First-principles data

Formula & Symmetry & System & Theory & Remark & Result \\
\hline
ZrO$_{2}$:Si in the polar orthorhombic phase at 12.5% cation substitution, the dopants filling adjacent (100) cation planes in turn & - & Zr$_{28}$Si$_{4}$O$_{64}$ cell at its equilibrium lattice parameters & LDA & not checked against measurements & lattice constant a 5.144 Å; lattice constant b 4.975 Å; lattice constant c 5.012 Å \\
the aqueous equilibrium [Si(OH)3(H2O)2]⁺ ⇌ [Si(OH)4] + H2O + H⁺ & - & - & ωB97M-V/C-PCM//B3LYP-D4 with no outer waters and a literature proton hydration energy & the same calculation in ωB97M-V/SMD missed its lab check & pKa at 25 °C -19.3 \\
sublimation Ga2(C8H14BO)2(Me)4(s) → Ga2(C8H14BO)2(Me)4(g) (C8H14BO has SMILES [O-]B1C2CCCC1CCC2) & - & molecular crystal, space group Ibam, 2 formula units per primitive cell & rev-vdW-DF2 & this method missed its lab check on differences between like compounds; this functional's sublimation energies depend on the pseudopotentials & static sublimation energy (no vibrations) 144.8 kJ/mol; sublimation enthalpy at 298 K (estimated as the static energy minus 2RT) 139.9 kJ/mol; energy to separate the crystal into unrelaxed molecules 146.9 kJ/mol; energy change of a free molecule on relaxing from its shape in the crystal -2.1 kJ/mol \\
Si$_{3}$Ge (P-4m2) at a substitutional C doping level of 1.5×10²¹/cm³ (4.17% of Si positions) & - & ordered alloy, periodic array of neutral dopants, site beside 4 Si, at the undoped r2SCAN lattice, site symmetry -42m, no spin-orbit coupling & HSE06 on r2SCAN geometries & not checked against measurements; another form is close in energy, and other methods may prefer it & energy of the conduction valley at 0.33 of the way from Γ to Z relative to the band edge (undoped host) 0.180 eV; change on doping in the energy of the conduction valley at 0.33 of the way from Γ to Z relative to the band edge 0.069 eV \\
amorphous In-Ga-Zn oxide (In:Ga:Zn = 2:1:3) & - & O atom (bonded to 1 In and 3 Zn; 2.93 Å from the defect) at interstitial H (charge -1; as H on metal; nearest metals Zn at 1.7 Å, In at 2.0 Å, Zn at 3.0 Å, In at 3.0 Å and Zn at 3.5 Å) & r2SCAN & not checked against measurements; a learned potential made the glass; usually not the lowest form at this charge; without the cell's charged background, about 0.2 eV higher per unit of positive charge; with the core hole its sign may differ & initial-state O 1s binding-energy shift (relative to its element's mean in the defect-free film) -0.05 eV; initial-state O 1s binding-energy shift (relative to the same atom without the defect) -0.11 eV \\
β-Si$_{3}$N$_{4}$(0001) with OH and NH coverages of 6.0 and 6.0 nm⁻² & - & etch step (*N)2SiF2 + HCl(g) → (*N)SiClF2 + *NH (HCl breaking the Si-N back bond; once the site has reacted with 1 HF; the site also has a dative bond to *NH2), computational cell spanning 1.50 nm² in the surface plane & HSE06-D3(BJ)//r2SCAN+rVV10 & one edge is a state of the slab's back; the surface is metastable, as it has a lower form & theoretical gap of the thin slab with its surface states (before the step) 5.03 eV; highest occupied level of the slab (before the step, relative to vacuum) -7.04 eV; lowest unoccupied level of the slab (before the step, relative to vacuum) -2.01 eV \\
ZB GaAs & - & Ba$_{\mathrm{Ga}}$, 1E20 defects/cm3 of charge -1, Ba relaxes away from the ideal site, phonon scattering by carriers not included & r2SCAN + T-matrix and Boltzmann transport & this method missed its lab check on dopants that give free carriers; the defect's scattering is probably a little low; rough, as an atom is too loosely held to be harmonic & mean phonon-defect scattering rate (0.5 THz) 3.7 ns⁻¹; mean phonon-defect scattering rate (1 THz) 12 ns⁻¹; mean phonon-defect scattering rate (1.5 THz) 110 ns⁻¹; mean phonon-defect scattering rate (2 THz) 100 ns⁻¹; mean phonon-defect scattering rate (3 THz) 74 ns⁻¹; mean phonon-defect scattering rate (4 THz) 28 ns⁻¹ \\
amorphous InGaZnO4 (cooled at 3 K/ps) & - & 11 O atoms (those within 4 Å of the defect) at an O vacancy (charge 0; the missing O was bonded to 1 In, 1 Ga and 2 Zn; nearest metals Ga at 1.7 Å, Zn at 1.7 Å, In at 2.6 Å, Zn at 2.8 Å and Ga at 3.7 Å) & r2SCAN & not checked against measurements; a learned potential made the glass & mean initial-state O 1s binding-energy shift (relative to the same atoms without the defect) -0.07 eV \\
wurtzite-structure AlN containing 16.7 at.% calcium and 16.7 at.% hafnium relative to total cations & - & (0001) film, ε$_{xx}$ = ε$_{yy}$ = 0%, single SQS cell (Al$_{32}$Ca$_{8}$Hf$_{8}$N$_{48}$) & r2SCAN & not checked against measurements & static permittivity perpendicular to c (at fixed strain) 9.68; static permittivity along c (at fixed strain) 12.86 \\
bare Cu(111) & - & MoCl5 adsorbed on a full inhibitor layer of ethanol (bound by EtOH → C2H5O* + ½ H2; 4.7 per nm²), 1.48 nm² cell & r2SCAN+rVV10 & not checked against measurements; the inhibitors move aside, over an unknown barrier & molecular adsorption energy (negative if bound) -3.30 eV \\
gas-phase protolysis Mo(CH2CHCH2)Cp(CO)2 + N2H4 → Mo(CH2CHCH2)(NH2NH)(CO)2 + CpH & - & - & PBE0-D3(BJ)//ωB97X-D3(BJ) & the same calculation in ωB97M-V missed its lab check on transition metals' reaction enthalpies & reaction enthalpy at 298 K 134.4 kJ/mol \\
ZrO$_{2}$:Gd,Ce (P21/c monoclinic), Gd on 6.25% and Ce on 3.12% of cation sites, compensating vacancies on 1.56% of O sites & - & σ = 0, single SQS configuration, Zr$_{29}$Gd$_{2}$CeO$_{63}$ & PBEsol & - & mean static permittivity (at fixed strain) 21.3; lowest principal static permittivity (at fixed strain) 18.0; middle principal static permittivity (at fixed strain) 22.2; highest principal static permittivity (at fixed strain) 23.8 \\
P on Se's site in free-standing monolayer 2H-WSe2 & - & - & HSE06 & not checked against measurements & formation energy when neutral (from black P and solid Se) 1.58 eV \\
Ga dangling bond (backed by three N) with added F near the interface of SiO2 on the polar faces of GaN & - & in the GaN, 0.6 Å away from interface 1 with SiO$_{2}$, gallium face (0001) & HSE06 & one site in one model; the site was built around H, so may be tight; a lower structure may be missing; an unsure charge correction; not checked against measurements & binding energy (positive if bound) relative to interstitial F 4.9 Å into the GaN (Fermi level at the VBM of GaN) -0.12 eV \\
C36 NbZn$_{2}$ & P6$_{3}$/mmc, hexagonal & after r2SCAN structural relaxation & PBEsol + Boltzmann transport with a constant relaxation time & the same calculation in r2SCAN missed its lab check on Hall coefficients for a constant mean free path; the mean Hall coefficient's sign depends on the scattering that is assumed & ordinary weak-field Hall coefficient at 295 K (negative if electron-like) (field along a) -1.93 ×10⁻¹⁰ m³/C; ordinary weak-field Hall coefficient at 295 K (negative if electron-like) (field along c) -1.81 ×10⁻¹⁰ m³/C; ordinary weak-field Hall coefficient at 295 K (negative if electron-like) (averaged over directions) -1.89 ×10⁻¹⁰ m³/C \\
gaseous hexafluoroacetylacetone (enol) (Hhfac) & - & C atom (bonded to O and 2 C; C-O 1.23 Å, C-C 1.43 to 1.54 Å), free molecule & r2SCAN on r2SCAN+rVV10 geometries & - & Bader charge of C (ground state) 0.90 e; Bader charge of C (with the core hole, counting its charge) -0.17 e \\
B–Pb pair (neutral atoms, isolated) & - & lowest state found, head-on (180° c.m. scattering), c.m. energies & scalar-relativistic r2SCAN & not checked against measurements & distance of closest approach (at 300 eV) 0.653 Å; distance of closest approach (at 1000 eV) 0.4385 Å; distance of closest approach (at 3000 eV) 0.2859 Å \\
bare (110) facet of IrO$_{2}$ & - & etch step CF4(g) → CF3 (on 1 Ir and 1 O) + F (on 1 Ir) (CF4 breaking its C-F bond), simulation cell with a 1.20 nm² cross-section parallel to the surface & RPBE//r2SCAN+rVV10 & not checked against measurements; its electronic state is in doubt & reaction energy (from the separated reactants to the product) -0.97 eV \\
the reaction cyclo[C(CH2CH3)CH2CH2CH2CH2]* → cyclo[C(CH2CH3)CH2CH2CH2CH]* + H* on Ir(111) & - & - & harmonic transition-state theory on optB88-vdW//rev-vdW-DF2 & the same calculation in rev-vdW-DF2 missed its lab check on barriers & log10 of the forward rate constant in s⁻¹ (200 °C) 9.3; log10 of the forward rate constant in s⁻¹ (300 °C) 9.9; log10 of the forward rate constant in s⁻¹ (400 °C) 10.4; log10 of the backward rate constant in s⁻¹ (300 °C, per site at unit coverages) 5.5 \\
zincblende GeSi & F$\bar{4}$3m, cubic & Co$_{\mathrm{Ge}}$ & HSE06 & less sure for a partly filled d or f shell; a charge may not be stable; this method missed its lab check & transition level above valence band (-1/-2) 0.88 eV; transition level below conduction band (-1/-2) 0.22 eV \\
C15 YRh$_{2}$ & - & after r2SCAN structural relaxation & r2SCAN & - & product ρλ of resistivity and mean free path (constant mean free path) 16.3 ×10⁻¹⁶ Ω m² \\
electron-attachment-induced dissociation of gaseous AsS into As⁻ and a neutral sulfur atom & - & - & PBE0-D3(BJ)//ωB97X-D3(BJ) & not checked against measurements & thermochemical threshold energy at 0 K 3.21 eV \\
non-crystalline Ga-Zn oxide of metal composition Ga:Zn = 5:1 & - & Ga atom (neighbours O at 1.89, 1.91, 1.92, 1.93 and 2.13 Å; nearest metal Zn at 2.78 Å; 4.65 Å from the defect) at an O vacancy (charge +1; the missing O was bonded to 3 Ga; nearest metals Ga at 1.8 Å, Ga at 2.0 Å, Ga at 2.3 Å, Ga at 3.2 Å and Ga at 3.7 Å) & r2SCAN & a learned potential made the glass; this form is never the stable one in HSE06 & net s spin on the atom (in its PAW sphere) 0.003 electrons; net p spin on the atom (in its PAW sphere) 0.003 electrons; net d spin on the atom (in its PAW sphere) 0.001 electrons \\
additional vanadium atom in the amorphous SiO$_{2}$ matrix & - & charge state q = 0, lowest-energy site per supercell, averaged over supercells & HSE06 on r2SCAN geometries & not checked against measurements; a learned potential made the glass & solution energy (against a free V atom) -1.71 eV \\
alpha-quartz SiO2 & P3221 & C on Si's site next to a vacancy of Si, charge 0 & r2SCAN & such values missed their lab check; the frozen core may make Si's shifts 10 to 20% too large & initial-state Si 2p binding-energy shift from the perfect crystal (one atom 2.6 Å from the defect's centre) 0.57 eV; initial-state Si 2p binding-energy shift from the perfect crystal (one atom 2.9 Å from the defect's centre) 0.57 eV \\
interstitial O$_{2}$ in amorphous In-Zn-O (In:Zn = 5:1) & - & site next to a void, relaxing at q = 0 to triplet O$_{2}$ with no O–metal bonds & HSE06 (relaxed in HSE06) & a learned potential made the glass; not checked against measurements, and a related check on crystals missed; one site in one model & effective correlation energy U 0.14 eV \\
InCl$_{2}$(H$_{2}$O)-AsH$_{2}$ + Br$_{2}$ reaction in water (In–As bond oxidation, cluster model of InAs) & - & microsolvated by 3 additional waters, 1 mol/L etchant, concerted oxidation & PBE0-D3(BJ)/SMD//B3LYP-D4 & this method missed its lab check; no saddle was found, so a constrained structure stands in for it; in ωB97M-V/SMD it lies below a neighboring minimum, so is no barrier from that side; includes the metal's uptake of water; the metal may hold too few waters & Gibbs energy of the transition state relative to the separated reactants (In-Br forms, As-Br forms, In-As breaks and Br-Br breaks, 25 °C) 8.8 kJ/mol \\
two-dimensional SnSe monolayer with the SnS-type lattice & - & at +2% strain along the zigzag axis with the other axis held, uniform polarization reversal at fixed lattice & HSE06 on r2SCAN+rVV10 geometries & not checked against measurements; not at this method's own saddle & switching barrier 55.84 meV per 4-atom cell \\
amorphous In2O3 & - & O atom (bonded to 4 In; 3.43 Å from the defect) at an O vacancy holding one H (charge -1; as H on metal; the missing O was bonded to 3 In; nearest metals In at 1.8 Å, In at 1.9 Å, In at 2.2 Å, In at 3.5 Å and In at 3.5 Å) & r2SCAN & not checked against measurements; a learned potential made the glass; it may ionize in a larger cell; metals trap two of the electrons, and in HSE06 such forms are almost never as stable as charge +1; without the cell's charged background, about 0.2 eV higher per unit of positive charge; with the core hole its sign may differ & initial-state O 1s binding-energy shift (relative to its element's mean in the defect-free film) 0.10 eV; initial-state O 1s binding-energy shift (relative to the same atom without the defect) -0.13 eV \\
reaction CH$_{3}$CCH* → CH$_{3}$CC* + H* on Ru/Si-terminated CsCl-type RuSi(110) & - & - & RPBE//rev-vdW-DF2 & - & activation barrier from the adsorbed reactant 0.95 eV; energy of the transition state relative to the gas-phase reactant 0.11 eV \\
bare Mo(110) & - & reaction MoCp2H2 → MoH(C5H5)2* + H* (MoCp2H2 = bis(cyclopentadienyl)dihydridomolybdenum) at a full inhibitor layer of butanethiol (bound by BuSH → C4H9S* + ½ H2; 5.9 per nm²), less one molecule per cell,, 1.54 nm² cell, gas at 10 Pa & transition-state theory on rev-vdW-DF2//r2SCAN+rVV10 & not checked against measurements; assumes that the H is carried off; from a constrained structure, not a true saddle; the inhibitors move aside, over an unknown barrier; the top may be a constrained point on the way into the layer; with estimated vibrations & log10 of the net rate per site in s⁻¹, ignoring competing reactions (150 °C) -13.7; log10 of the net rate per site in s⁻¹, ignoring competing reactions (250 °C) -11.3; log10 of the net rate per site in s⁻¹, ignoring competing reactions (350 °C) -9.7 \\
gas-phase ion-pair formation e⁻ + ZnH(tBu) → Zn(tBu)⁺ + H⁻ + e⁻ & - & - & CCSD(T)//ωB97X-D3(BJ) & not checked against measurements & thermochemical threshold energy at 0 K 9.10 eV \\